Calculated properties

KAgTe (P4/nmm), neutral Te on the Ag site (Te$_{\mathrm{Ag}}$), 24 atoms per supercell, pure elements as reference / PET-OMat-S (machine-learned potential) / E$_f$: 1.35 eV